Relaxed structures from a DFT study of these cases:
- the reaction Ge(acac)2* + Hacac(g) → Ge(acac)3* + H* (on O) at a top Ge atom (originally bonded to 5 O) on bare rutile GeO2(110)
- a top Ge atom (originally bonded to 5 O) carrying 2 acac (the surface has 2 H on its O atoms) on bare rutile GeO2(110)
- a top Ge atom (originally bonded to 5 O) carrying 3 acac (the surface has 3 H on its O atoms) on bare rutile GeO2(110)

They can include metastable forms and reference structures, such as a clean host or a free molecule. Learned potentials proposed many of the starting structures, and made any amorphous part.

A slab (C15Ge64H24O134), relaxed in r2SCAN+rVV10 with the first 96 atoms held:
237
Lattice="13.0533 0 0 -5.9274 10.9367 0 0 0 32.5" pbc="T T F"
O 6.525 0 6
O 9.047 1.367 6
O 11.57 2.734 6
O 1.039 4.101 6
O 3.561 5.469 6
O 6.084 6.836 6
O 8.606 8.203 6
O -1.925 9.57 6
Ge 7.786 0.684 7.066
Ge 10.309 2.051 7.066
Ge -0.222 3.418 7.066
Ge 2.3 4.785 7.066
Ge 4.822 6.152 7.066
Ge 7.345 7.519 7.066
Ge -3.186 8.886 7.066
Ge -0.664 10.253 7.066
O 11.24 0.332 7.162
O 4.332 1.034 7.163
O 0.709 1.699 7.162
O 6.855 2.402 7.163
O 3.231 3.066 7.162
O 9.377 3.769 7.163
O 5.753 4.434 7.162
O -1.154 5.136 7.163
O 8.276 5.801 7.162
O 1.369 6.503 7.163
O -2.255 7.168 7.162
O 3.891 7.87 7.163
O 0.267 8.535 7.162
O 6.414 9.237 7.163
O 2.79 9.902 7.162
O -4.117 10.604 7.163
Ge 13.052 0 7.459
Ge 2.521 1.367 7.459
Ge 5.043 2.734 7.459
Ge 7.566 4.101 7.459
Ge 10.088 5.468 7.459
Ge -0.443 6.835 7.459
Ge 2.079 8.203 7.459
Ge 4.602 9.57 7.459
O 6.525 0 8.44
O 9.047 1.367 8.44
O 11.569 2.734 8.44
O 1.038 4.101 8.44
O 3.561 5.468 8.44
O 6.083 6.835 8.44
O 8.606 8.202 8.44
O -1.925 9.569 8.44
O 13.051 0 9.256
O 2.52 1.367 9.256
O 5.043 2.734 9.256
O 7.565 4.101 9.256
O 10.087 5.468 9.256
O -0.444 6.836 9.256
O 2.079 8.203 9.256
O 4.601 9.57 9.256
Ge 6.524 0 10.282
Ge 9.046 1.367 10.282
Ge 11.569 2.734 10.282
Ge 1.038 4.101 10.282
Ge 3.56 5.468 10.282
Ge 6.083 6.835 10.282
Ge 8.605 8.202 10.282
Ge -1.926 9.569 10.282
O 4.682 0.388 10.39
O 10.889 0.978 10.391
O 7.204 1.756 10.39
O 0.358 2.345 10.391
O 9.727 3.123 10.39
O 2.88 3.713 10.391
O -0.804 4.49 10.39
O 5.403 5.08 10.391
O 1.718 5.857 10.39
O 7.925 6.447 10.391
O 4.241 7.224 10.39
O -2.606 7.814 10.391
O 6.763 8.591 10.39
O -0.083 9.181 10.391
O -3.768 9.958 10.39
O 2.439 10.548 10.391
Ge 1.259 0.683 10.512
Ge 3.781 2.051 10.512
Ge 6.304 3.418 10.512
Ge 8.826 4.785 10.512
Ge -1.705 6.152 10.512
Ge 0.818 7.519 10.512
Ge 3.34 8.886 10.512
Ge 5.862 10.253 10.512
O 13.051 0 11.677
O 2.52 1.367 11.677
O 5.043 2.734 11.677
O 7.565 4.101 11.677
O 10.087 5.468 11.677
O -0.444 6.835 11.677
O 2.079 8.202 11.677
O 4.601 9.569 11.677
O 6.52 0.01 12.246
O 1.027 4.104 12.246
O 6.085 6.833 12.212
O -1.936 9.563 12.245
O 9.058 1.386 12.26
O 11.563 2.745 12.278
O 3.588 5.481 12.251
O 8.578 8.182 12.265
Ge 7.796 0.685 13.401
Ge 2.316 4.797 13.377
Ge -3.215 8.874 13.4
Ge -0.672 10.252 13.403
O 4.358 0.973 13.521
O 0.68 1.754 13.534
Ge 10.327 2.056 13.469
O 3.203 3.114 13.525
Ge -0.231 3.41 13.451
O 5.731 4.464 13.549
Ge 4.864 6.19 13.466
O 1.397 6.461 13.532
O -2.285 7.218 13.535
Ge 7.287 7.492 13.476
O 3.902 7.837 13.548
O 0.234 8.601 13.52
O 2.756 9.968 13.541
O -4.094 10.55 13.541
Ge 13.045 0.003 13.637
O 11.206 0.392 13.551
Ge 2.517 1.366 13.619
O 6.893 2.349 13.56
Ge 5.039 2.73 13.61
O 9.402 3.717 13.591
Ge 7.557 4.108 13.629
O -1.126 5.088 13.555
Ge -2.96 5.468 13.62
O 8.265 5.831 13.567
Ge -0.438 6.845 13.607
Ge 2.078 8.213 13.648
O 6.437 9.202 13.55
Ge 4.603 9.567 13.659
O 1.062 4.11 14.638
O 3.551 5.463 14.649
O 6.519 0.002 14.662
O 9.034 1.363 14.674
O -1.479 2.738 14.747
O 6.084 6.816 14.667
O -4.438 8.188 14.671
O -1.934 9.564 14.658
O -0.01 0.037 15.49
O 2.52 1.357 15.474
O 5.024 2.683 15.458
O -2.929 5.495 15.514
O -0.423 6.886 15.453
O 2.048 8.24 15.505
O 4.593 9.582 15.512
O 7.526 4.127 15.553
H 5.863 5.726 16.249
Ge 1.055 4.123 16.414
Ge 3.546 5.568 16.434
Ge -1.936 9.567 16.445
Ge 0.602 10.931 16.448
Ge 9.028 1.389 16.457
H 6.281 7.875 16.539
Ge 8.612 8.112 16.456
O 7.207 1.739 16.742
O 0.369 2.435 16.735
Ge -1.48 2.75 16.654
O 9.685 3.125 16.706
O -0.746 4.495 16.683
Ge 8.801 4.867 16.736
O 5.334 5.033 16.713
O 1.708 5.82 16.739
Ge -1.604 6.202 16.733
O 4.704 0.332 16.753
Ge 1.251 0.673 16.81
O 10.812 1.051 16.765
Ge 3.743 2.053 16.81
Ge 6.23 3.371 16.772
O 2.854 3.805 16.765
O 4.172 7.14 16.845
O -2.583 7.851 16.769
O 6.862 8.629 16.771
O -0.126 9.246 16.775
O -3.742 9.858 16.781
Ge 5.836 10.282 16.835
O 2.391 10.64 16.805
O 8.068 6.506 16.926
Ge 0.842 7.557 16.865
Ge 3.386 8.787 16.882
O -0.029 0.057 17.922
O 2.518 1.341 17.913
O 5.015 2.7 17.907
O -0.43 6.843 17.922
O 7.555 4.126 17.997
O -2.87 5.422 17.971
O 2.037 8.276 17.981
O 4.613 9.572 17.951
H -2.493 4.651 18.438
O 11.384 2.968 18.61
H 1.076 3 19.096
H 5.264 0.452 19.183
H 3.239 4.838 19.186
H 3.174 6.645 19.277
H 5.29 7.834 19.355
H -4.155 8.152 19.369
H 7.36 9.085 19.352
H 0.381 1.468 19.49
H 0.961 10.726 19.477
C 5.818 6.917 19.587
O 7.159 2.3 19.742
C -0.989 3.048 19.693
C 3.602 5.734 19.698
C 5.091 5.733 19.687
C 0.391 2.518 19.794
O 5.611 4.562 19.835
C 7.185 6.979 19.789
C 7.913 8.276 19.827
Ge 7.449 4.163 19.852
C 6.025 0.267 19.951
O 7.943 5.951 20.038
O 9.282 3.764 20.086
C 6.4 1.595 20.499
H 3.268 5.643 20.737
H -0.316 10.541 20.707
H 0.781 2.623 20.804
C -1.564 3.65 20.824
H 8.095 8.543 20.874
C 10.169 4.059 20.979
H -0.905 3.825 21.662
C 5.956 2.019 21.753
O 7.152 4.064 21.774
H 9.172 5.65 21.996
C 9.822 4.809 22.227
H 5.309 1.363 22.317
C 6.376 3.206 22.336
H -2.324 5.159 22.714
H 9.274 4.161 22.912
C 5.951 3.573 23.722
H 5.316 4.46 23.669
H 5.408 2.77 24.213
H 6.827 3.845 24.313

A slab (C15Ge64H24O134), relaxed in r2SCAN+rVV10 with the first 96 atoms held:
237
Lattice="13.0533 0 0 -5.9274 10.9367 0 0 0 32.5" pbc="T T F"
O 6.525 0 6
O 9.047 1.367 6
O 11.57 2.734 6
O 1.039 4.101 6
O 3.561 5.469 6
O 6.084 6.836 6
O 8.606 8.203 6
O -1.925 9.57 6
Ge 7.786 0.684 7.066
Ge 10.309 2.051 7.066
Ge -0.222 3.418 7.066
Ge 2.3 4.785 7.066
Ge 4.822 6.152 7.066
Ge 7.345 7.519 7.066
Ge -3.186 8.886 7.066
Ge -0.664 10.253 7.066
O 11.24 0.332 7.162
O 4.332 1.034 7.163
O 0.709 1.699 7.162
O 6.855 2.402 7.163
O 3.231 3.066 7.162
O 9.377 3.769 7.163
O 5.753 4.434 7.162
O -1.154 5.136 7.163
O 8.276 5.801 7.162
O 1.369 6.503 7.163
O -2.255 7.168 7.162
O 3.891 7.87 7.163
O 0.267 8.535 7.162
O 6.414 9.237 7.163
O 2.79 9.902 7.162
O -4.117 10.604 7.163
Ge 13.052 0 7.459
Ge 2.521 1.367 7.459
Ge 5.043 2.734 7.459
Ge 7.566 4.101 7.459
Ge 10.088 5.468 7.459
Ge -0.443 6.835 7.459
Ge 2.079 8.203 7.459
Ge 4.602 9.57 7.459
O 6.525 0 8.44
O 9.047 1.367 8.44
O 11.569 2.734 8.44
O 1.038 4.101 8.44
O 3.561 5.468 8.44
O 6.083 6.835 8.44
O 8.606 8.202 8.44
O -1.925 9.569 8.44
O 13.051 0 9.256
O 2.52 1.367 9.256
O 5.043 2.734 9.256
O 7.565 4.101 9.256
O 10.087 5.468 9.256
O -0.444 6.836 9.256
O 2.079 8.203 9.256
O 4.601 9.57 9.256
Ge 6.524 0 10.282
Ge 9.046 1.367 10.282
Ge 11.569 2.734 10.282
Ge 1.038 4.101 10.282
Ge 3.56 5.468 10.282
Ge 6.083 6.835 10.282
Ge 8.605 8.202 10.282
Ge -1.926 9.569 10.282
O 4.682 0.388 10.39
O 10.889 0.978 10.391
O 7.204 1.756 10.39
O 0.358 2.345 10.391
O 9.727 3.123 10.39
O 2.88 3.713 10.391
O -0.804 4.49 10.39
O 5.403 5.08 10.391
O 1.718 5.857 10.39
O 7.925 6.447 10.391
O 4.241 7.224 10.39
O -2.606 7.814 10.391
O 6.763 8.591 10.39
O -0.083 9.181 10.391
O -3.768 9.958 10.39
O 2.439 10.548 10.391
Ge 1.259 0.683 10.512
Ge 3.781 2.051 10.512
Ge 6.304 3.418 10.512
Ge 8.826 4.785 10.512
Ge -1.705 6.152 10.512
Ge 0.818 7.519 10.512
Ge 3.34 8.886 10.512
Ge 5.862 10.253 10.512
O 13.051 0 11.677
O 2.52 1.367 11.677
O 5.043 2.734 11.677
O 7.565 4.101 11.677
O 10.087 5.468 11.677
O -0.444 6.835 11.677
O 2.079 8.202 11.677
O 4.601 9.569 11.677
O 6.523 0.005 12.248
O 1.028 4.1 12.246
O 6.08 6.838 12.212
O -1.936 9.567 12.244
O 9.062 1.38 12.258
O 11.566 2.738 12.279
O 3.589 5.486 12.255
O 8.576 8.188 12.263
Ge 7.794 0.69 13.394
Ge 2.315 4.795 13.375
Ge -3.211 8.871 13.401
Ge -0.674 10.251 13.405
O 4.364 0.975 13.525
O 0.685 1.755 13.529
Ge 10.327 2.066 13.472
O 3.208 3.115 13.528
Ge -0.235 3.411 13.462
Ge 4.871 6.188 13.473
O 1.394 6.46 13.535
O -2.283 7.221 13.531
Ge 7.296 7.486 13.469
O 0.229 8.596 13.522
O 2.76 9.965 13.545
O -4.091 10.55 13.533
Ge -0.004 0.008 13.605
O 11.2 0.384 13.561
Ge 2.522 1.366 13.621
O 6.894 2.349 13.563
Ge 5.043 2.734 13.613
O 9.396 3.712 13.581
O 5.736 4.47 13.557
O -1.123 5.086 13.551
Ge -2.962 5.467 13.637
O 8.256 5.832 13.556
Ge -0.446 6.838 13.639
O 3.9 7.842 13.556
Ge 2.068 8.209 13.612
O 6.43 9.206 13.557
Ge 4.6 9.567 13.631
Ge 7.561 4.111 13.658
O 1.069 4.112 14.635
O 9.033 1.348 14.664
O 3.558 5.467 14.651
O 6.083 6.846 14.667
O -4.44 8.194 14.67
O -1.935 9.569 14.657
O 0.6 10.929 14.665
O 11.57 2.728 14.754
O 0.006 0.048 15.451
O 2.536 1.351 15.477
O 5.035 2.698 15.462
O -2.942 5.49 15.485
O -0.446 6.868 15.495
O 2.017 8.235 15.469
O 4.582 9.566 15.544
O 7.544 4.124 15.584
H 6.278 7.936 16.226
Ge 9.031 1.393 16.439
Ge 1.06 4.104 16.412
Ge 3.549 5.568 16.433
Ge -1.949 9.564 16.444
Ge 0.597 10.919 16.45
H 5.886 5.782 16.493
Ge 8.608 8.105 16.459
O 4.701 0.327 16.749
O 7.214 1.707 16.744
O 0.381 2.402 16.681
Ge -1.484 2.754 16.705
O 9.695 3.078 16.716
O -0.722 4.471 16.692
O 1.716 5.816 16.741
O 6.802 8.632 16.693
Ge 5.907 10.312 16.711
Ge 1.269 0.687 16.821
O 10.813 0.995 16.763
Ge 3.758 2.058 16.809
Ge 6.256 3.376 16.779
O 2.865 3.802 16.752
Ge 8.86 4.902 16.82
O 5.316 5.038 16.783
Ge -1.666 6.147 16.848
O 4.166 7.167 16.815
O -2.593 7.871 16.778
Ge 3.297 8.752 16.755
O -0.131 9.24 16.779
O -3.761 9.872 16.773
O 2.415 10.613 16.814
O 8 6.521 16.901
Ge 0.786 7.521 16.864
O 13.02 0.031 17.895
O 2.527 1.356 17.924
O 5.037 2.685 17.905
O -2.872 5.395 17.942
O 2.026 8.267 17.944
O 7.555 4.101 18.018
O -0.435 6.829 17.968
O 4.624 9.529 17.979
O 11.47 2.752 18.619
H 4.25 10.202 18.56
H 1.105 2.722 18.923
H 0.756 4.495 18.927
H 5.199 0.438 19.174
H 3.291 4.703 19.155
H 3.197 6.509 19.254
H 5.295 7.701 19.309
H -4.137 8.032 19.34
H 7.382 8.972 19.262
C 0.585 3.532 19.432
H 0.873 10.645 19.417
C -0.897 3.329 19.529
C 5.83 6.802 19.573
O 7.167 2.209 19.736
C 3.624 5.601 19.682
C 5.113 5.616 19.707
C 7.198 6.88 19.778
C 7.925 8.179 19.776
C 5.968 0.208 19.921
Ge 7.487 4.068 19.87
O 5.641 4.459 19.908
O 9.298 3.649 20.105
O 7.949 5.865 20.065
H 1.007 3.651 20.429
C 6.403 1.508 20.493
C -1.499 3.858 20.673
H 3.262 5.501 20.711
H -0.38 10.477 20.67
H 8.086 8.493 20.813
C 10.21 4.165 20.853
H -0.823 4.293 21.395
H -3.072 6.162 21.483
C 6.001 1.905 21.769
O 7.22 3.932 21.806
C 9.922 5.168 21.933
H 5.359 1.245 22.332
C 6.462 3.067 22.375
H 8.934 5.054 22.364
H -2.366 5.1 22.704
C 6.105 3.388 23.79
H 5.524 4.313 23.807
H 5.532 2.592 24.262
H 7.017 3.573 24.36

A slab (C15Ge64H24O134), relaxed in r2SCAN+rVV10 with the first 96 atoms held:
237
Lattice="13.0533 0 0 -5.9274 10.9367 0 0 0 32.5" pbc="T T F"
O 6.525 0 6
O 9.047 1.367 6
O 11.57 2.734 6
O 1.039 4.101 6
O 3.561 5.469 6
O 6.084 6.836 6
O 8.606 8.203 6
O -1.925 9.57 6
Ge 7.786 0.684 7.066
Ge 10.309 2.051 7.066
Ge -0.222 3.418 7.066
Ge 2.3 4.785 7.066
Ge 4.822 6.152 7.066
Ge 7.345 7.519 7.066
Ge -3.186 8.886 7.066
Ge -0.664 10.253 7.066
O 11.24 0.332 7.162
O 4.332 1.034 7.163
O 0.709 1.699 7.162
O 6.855 2.402 7.163
O 3.231 3.066 7.162
O 9.377 3.769 7.163
O 5.753 4.434 7.162
O -1.154 5.136 7.163
O 8.276 5.801 7.162
O 1.369 6.503 7.163
O -2.255 7.168 7.162
O 3.891 7.87 7.163
O 0.267 8.535 7.162
O 6.414 9.237 7.163
O 2.79 9.902 7.162
O -4.117 10.604 7.163
Ge 13.052 0 7.459
Ge 2.521 1.367 7.459
Ge 5.043 2.734 7.459
Ge 7.566 4.101 7.459
Ge 10.088 5.468 7.459
Ge -0.443 6.835 7.459
Ge 2.079 8.203 7.459
Ge 4.602 9.57 7.459
O 6.525 0 8.44
O 9.047 1.367 8.44
O 11.569 2.734 8.44
O 1.038 4.101 8.44
O 3.561 5.468 8.44
O 6.083 6.835 8.44
O 8.606 8.202 8.44
O -1.925 9.569 8.44
O 13.051 0 9.256
O 2.52 1.367 9.256
O 5.043 2.734 9.256
O 7.565 4.101 9.256
O 10.087 5.468 9.256
O -0.444 6.836 9.256
O 2.079 8.203 9.256
O 4.601 9.57 9.256
Ge 6.524 0 10.282
Ge 9.046 1.367 10.282
Ge 11.569 2.734 10.282
Ge 1.038 4.101 10.282
Ge 3.56 5.468 10.282
Ge 6.083 6.835 10.282
Ge 8.605 8.202 10.282
Ge -1.926 9.569 10.282
O 4.682 0.388 10.39
O 10.889 0.978 10.391
O 7.204 1.756 10.39
O 0.358 2.345 10.391
O 9.727 3.123 10.39
O 2.88 3.713 10.391
O -0.804 4.49 10.39
O 5.403 5.08 10.391
O 1.718 5.857 10.39
O 7.925 6.447 10.391
O 4.241 7.224 10.39
O -2.606 7.814 10.391
O 6.763 8.591 10.39
O -0.083 9.181 10.391
O -3.768 9.958 10.39
O 2.439 10.548 10.391
Ge 1.259 0.683 10.512
Ge 3.781 2.051 10.512
Ge 6.304 3.418 10.512
Ge 8.826 4.785 10.512
Ge -1.705 6.152 10.512
Ge 0.818 7.519 10.512
Ge 3.34 8.886 10.512
Ge 5.862 10.253 10.512
O 13.051 0 11.677
O 2.52 1.367 11.677
O 5.043 2.734 11.677
O 7.565 4.101 11.677
O 10.087 5.468 11.677
O -0.444 6.835 11.677
O 2.079 8.202 11.677
O 4.601 9.569 11.677
O 6.528 0.005 12.245
O 1.025 4.097 12.244
O 3.567 5.474 12.237
O -1.929 9.57 12.241
O 9.064 1.378 12.256
O 11.565 2.734 12.273
O 6.076 6.841 12.257
O 8.595 8.196 12.251
Ge 7.795 0.69 13.399
Ge 2.298 4.787 13.391
Ge 4.818 6.15 13.431
Ge 7.343 7.506 13.435
Ge -3.192 8.883 13.408
Ge -0.666 10.255 13.407
O 4.361 0.973 13.516
O 0.681 1.749 13.532
Ge 10.328 2.064 13.47
O 3.201 3.115 13.52
Ge -0.239 3.41 13.462
O -1.123 5.09 13.54
O 1.395 6.461 13.526
O -2.285 7.227 13.527
O 0.231 8.598 13.515
O 2.768 9.957 13.54
O -4.091 10.547 13.524
Ge 0 0.001 13.612
O 11.21 0.373 13.555
Ge 2.519 1.366 13.628
O 6.889 2.354 13.553
Ge 5.037 2.73 13.624
O 9.395 3.72 13.567
O 5.733 4.483 13.553
Ge -2.957 5.469 13.639
O 8.244 5.847 13.557
Ge -0.444 6.841 13.64
O 3.921 7.828 13.559
Ge 2.07 8.207 13.618
O 6.433 9.174 13.558
Ge 4.602 9.566 13.643
Ge 7.566 4.099 13.661
O 1.059 4.116 14.632
O 3.552 5.474 14.642
O 9.037 1.352 14.657
O 11.566 2.731 14.742
O 6.07 6.841 14.69
O -4.449 8.21 14.667
O -1.93 9.572 14.656
O 0.604 10.934 14.661
H 6.307 6.245 15.441
O 0.009 0.013 15.456
O 2.53 1.34 15.475
O 5.023 2.687 15.454
O -2.937 5.495 15.474
O -0.437 6.869 15.489
O 2.02 8.246 15.461
O 4.592 9.585 15.543
O 7.543 4.145 15.56
Ge 9.008 1.422 16.44
Ge 1.081 4.124 16.417
Ge -1.937 9.571 16.449
Ge 6.52 0.014 16.456
Ge 3.66 5.556 16.457
Ge 8.615 8.126 16.468
O 4.693 0.331 16.742
O 7.201 1.739 16.727
O 0.376 2.413 16.663
Ge -1.481 2.768 16.699
O 9.697 3.101 16.697
O 2.853 3.776 16.738
O -0.715 4.483 16.681
O 5.335 5.072 16.742
O 1.768 5.824 16.738
Ge 5.896 10.338 16.73
Ge 1.264 0.704 16.828
O 10.802 1.018 16.755
Ge 3.747 2.067 16.817
Ge 6.18 3.483 16.789
Ge 8.851 4.904 16.812
Ge -1.661 6.152 16.842
O 7.993 6.53 16.831
O 4.192 7.217 16.795
O -2.587 7.877 16.769
O 6.832 8.664 16.814
Ge 3.296 8.767 16.752
O -0.121 9.249 16.771
O -3.758 9.878 16.77
O 2.414 10.63 16.807
Ge 0.808 7.513 16.861
H 6.253 7.876 16.865
O 13.004 0.088 17.902
O 2.52 1.354 17.931
O 5.03 2.661 17.912
O -2.883 5.416 17.928
O 2.029 8.282 17.941
O 7.566 4.109 18.007
O -0.423 6.828 17.958
O 4.617 9.561 17.984
O 11.458 2.785 18.611
H 4.24 10.234 18.564
H 1.095 2.827 18.895
H 0.68 4.59 18.921
H 5.124 0.453 19.173
H 3.297 4.822 19.172
H 3.266 6.63 19.211
H -4.032 8.002 19.347
H 7.516 8.994 19.35
C 0.555 3.616 19.417
H 5.403 7.78 19.364
H 0.798 10.664 19.434
C -0.915 3.353 19.528
C 5.915 6.857 19.59
O 7.124 2.215 19.734
C 3.668 5.724 19.665
C 5.158 5.688 19.678
O 5.647 4.513 19.844
C 7.282 6.891 19.802
C 8.049 8.169 19.82
C 5.89 0.234 19.926
Ge 7.485 4.069 19.856
O 9.278 3.589 20.108
O 8.008 5.851 20.068
H 0.988 3.737 20.409
C 6.321 1.545 20.478
C -1.525 3.796 20.709
H 3.316 5.675 20.701
H -0.462 10.517 20.685
C 10.175 4.001 20.939
H 8.259 8.438 20.86
H -0.857 4.177 21.467
C 5.874 1.98 21.726
O 7.153 3.972 21.781
H 9.118 5.514 22.033
C 9.815 4.701 22.216
H 5.189 1.35 22.273
C 6.334 3.145 22.325
H -2.344 5.082 22.701
H 9.315 3.998 22.886
C 5.903 3.519 23.707
H 5.317 4.44 23.653
H 5.308 2.741 24.179
H 6.781 3.738 24.318

A slab (C15Ge64H24O134), relaxed in r2SCAN+rVV10 with the first 96 atoms held:
237
Lattice="13.0533 0 0 -5.9274 10.9367 0 0 0 32.5" pbc="T T F"
O 6.525 0 6
O 9.047 1.367 6
O 11.57 2.734 6
O 1.039 4.101 6
O 3.561 5.469 6
O 6.084 6.836 6
O 8.606 8.203 6
O -1.925 9.57 6
Ge 7.786 0.684 7.067
Ge 10.309 2.051 7.067
Ge -0.222 3.418 7.067
Ge 2.3 4.785 7.067
Ge 4.822 6.152 7.067
Ge 7.345 7.519 7.067
Ge -3.186 8.886 7.067
Ge -0.664 10.253 7.067
O 11.24 0.332 7.162
O 4.332 1.034 7.163
O 0.709 1.699 7.162
O 6.855 2.402 7.163
O 3.231 3.066 7.162
O 9.377 3.769 7.163
O 5.753 4.434 7.162
O -1.154 5.136 7.163
O 8.276 5.801 7.162
O 1.369 6.503 7.163
O -2.255 7.168 7.162
O 3.891 7.87 7.163
O 0.267 8.535 7.162
O 6.414 9.237 7.163
O 2.79 9.902 7.162
O -4.117 10.604 7.163
Ge 13.052 0 7.459
Ge 2.521 1.367 7.459
Ge 5.043 2.734 7.459
Ge 7.566 4.101 7.459
Ge 10.088 5.468 7.459
Ge -0.443 6.835 7.459
Ge 2.079 8.203 7.459
Ge 4.602 9.57 7.459
O 6.525 0 8.44
O 9.047 1.367 8.44
O 11.569 2.734 8.44
O 1.038 4.101 8.44
O 3.561 5.468 8.44
O 6.083 6.835 8.44
O 8.606 8.202 8.44
O -1.925 9.569 8.44
O 13.051 0 9.256
O 2.52 1.367 9.256
O 5.043 2.734 9.256
O 7.565 4.101 9.256
O 10.087 5.468 9.256
O -0.444 6.836 9.256
O 2.079 8.203 9.256
O 4.601 9.57 9.256
Ge 6.524 0 10.282
Ge 9.046 1.367 10.282
Ge 11.569 2.734 10.282
Ge 1.038 4.101 10.282
Ge 3.56 5.468 10.282
Ge 6.083 6.835 10.282
Ge 8.605 8.202 10.282
Ge -1.926 9.569 10.282
O 4.682 0.388 10.39
O 10.889 0.978 10.391
O 7.204 1.756 10.39
O 0.358 2.345 10.391
O 9.727 3.123 10.39
O 2.88 3.713 10.391
O -0.804 4.49 10.39
O 5.403 5.08 10.391
O 1.718 5.857 10.39
O 7.925 6.447 10.391
O 4.241 7.224 10.39
O -2.606 7.814 10.391
O 6.763 8.591 10.39
O -0.083 9.181 10.391
O -3.768 9.958 10.39
O 2.439 10.548 10.391
Ge 1.259 0.683 10.512
Ge 3.781 2.051 10.512
Ge 6.304 3.418 10.512
Ge 8.826 4.785 10.512
Ge -1.705 6.152 10.512
Ge 0.818 7.519 10.512
Ge 3.34 8.886 10.512
Ge 5.862 10.253 10.512
O 13.051 0 11.677
O 2.52 1.367 11.677
O 5.043 2.734 11.677
O 7.565 4.101 11.677
O 10.087 5.468 11.677
O -0.444 6.835 11.677
O 2.079 8.202 11.677
O 4.601 9.569 11.677
O 6.52 0.006 12.241
O 6.086 6.83 12.211
O -1.935 9.56 12.244
O 9.064 1.384 12.257
O -1.484 2.742 12.285
O 1.027 4.099 12.253
O 3.589 5.477 12.252
O 8.579 8.181 12.264
Ge 7.795 0.684 13.389
Ge 2.315 4.796 13.381
Ge -3.214 8.873 13.399
Ge -0.672 10.25 13.401
O 4.358 0.971 13.517
O 0.68 1.751 13.547
Ge 10.334 2.058 13.47
O 3.202 3.113 13.531
Ge -0.231 3.409 13.467
O -1.125 5.086 13.55
Ge 4.864 6.187 13.464
O 1.399 6.46 13.526
O -2.285 7.216 13.541
Ge 7.287 7.489 13.476
O 3.902 7.835 13.543
O 0.236 8.599 13.523
O 6.437 9.2 13.548
O 2.757 9.967 13.543
O -4.094 10.549 13.54
Ge 13.046 0 13.641
O 11.208 0.39 13.559
Ge 2.518 1.365 13.626
O 6.894 2.345 13.552
Ge 5.04 2.727 13.608
O 9.404 3.714 13.584
Ge 7.559 4.105 13.626
O 5.732 4.461 13.55
Ge -2.958 5.464 13.622
O 8.267 5.829 13.568
Ge -0.436 6.842 13.606
Ge 2.079 8.21 13.645
Ge 4.604 9.563 13.657
O 1.061 4.115 14.649
O 6.52 0.002 14.655
O 9.033 1.364 14.66
O 3.551 5.467 14.652
O 6.082 6.815 14.664
O 8.611 8.193 14.67
O -1.936 9.572 14.654
O -1.483 2.744 14.768
O -0.412 6.871 15.449
O -0.005 0.023 15.497
O 2.525 1.35 15.485
O 5.024 2.672 15.455
O 7.539 4.111 15.543
O -2.916 5.473 15.513
O 2.06 8.229 15.505
O 4.598 9.567 15.512
H 5.876 5.719 16.228
Ge 9.027 1.372 16.43
Ge 1.063 4.118 16.428
Ge 3.556 5.562 16.438
Ge -1.939 9.576 16.439
Ge 0.599 10.928 16.44
Ge 8.619 8.101 16.452
H 6.294 7.857 16.585
O 7.206 1.73 16.719
O 0.378 2.428 16.735
Ge -1.484 2.756 16.699
O 9.68 3.11 16.74
O -0.732 4.495 16.726
Ge 8.813 4.857 16.734
O 5.349 5.028 16.696
Ge -1.596 6.207 16.735
O -2.577 7.86 16.734
O 4.704 0.336 16.762
Ge 1.251 0.67 16.831
O 10.805 1.031 16.754
Ge 3.739 2.054 16.819
Ge 6.229 3.362 16.752
O 2.864 3.803 16.76
O 1.72 5.817 16.754
O 6.874 8.617 16.792
O -0.123 9.249 16.757
O -3.743 9.86 16.791
Ge 5.849 10.265 16.826
O 2.392 10.634 16.804
O 8.049 6.487 16.883
O 4.186 7.127 16.869
Ge 0.852 7.559 16.86
Ge 3.399 8.77 16.886
O 13.018 0.052 17.934
O 2.511 1.354 17.932
O 5.014 2.719 17.906
O -2.871 5.487 17.918
O -0.426 6.872 17.913
O 4.631 9.552 17.95
O 7.551 4.084 17.978
O 2.042 8.281 17.982
H -2.53 5.17 18.804
H -0.796 1.787 19.015
C -1.421 2.678 18.997
H 9.045 0.709 19.182
H 1.225 3.008 19.155
H 3.581 4.718 19.202
H 5.084 0.472 19.281
H 1.136 4.813 19.329
H 5.711 7.574 19.297
H -3.739 7.762 19.286
H 7.8 8.75 19.322
H 3.55 6.518 19.373
C 10.298 2.439 19.459
C -0.751 3.892 19.519
H 0.651 10.472 19.468
O 7.127 2.075 19.63
O 9.517 3.428 19.609
C 6.199 6.654 19.595
H 10.69 0.34 19.683
C 0.745 3.847 19.663
C 9.878 1.051 19.801
Ge 7.665 3.868 19.811
C 5.415 5.53 19.819
C 3.93 5.581 19.778
C 7.576 6.66 19.793
C 8.354 7.93 19.781
O -1.354 4.895 19.883
C 5.848 0.156 20
O 5.89 4.363 20.129
O 8.283 5.61 20.074
C 6.505 1.381 20.518
H 0.977 3.772 20.73
H 9.509 1.052 20.831
H 3.542 5.441 20.792
H 8.585 8.206 20.814
H -0.534 10.499 20.789
O 7.892 3.616 21.697
C 6.481 1.718 21.871
C 7.211 2.779 22.397
H 5.939 1.077 22.549
C 7.28 3.01 23.87
H 6.847 3.987 24.093
H 8.326 3.049 24.18
H 6.756 2.241 24.432
